DFT results

1. ScNbFe2 (P4/mmm): r²SCAN partial DOS of Sc 3d states at E_F per eV and Sc atom 0.24, partial DOS of Nb 4d states at E_F per eV and Nb atom 0.22, partial DOS of Fe 3d states at E_F per eV and Fe atom 0.25